Simulation summary

Formula; Space group; Method; Remark; Energy relative to the pyrite phase [meV atom⁻¹]
NiSe2; Pbca; optB86b-vdW; doubtful: it includes the strain energy of another functional's geometry; 1.84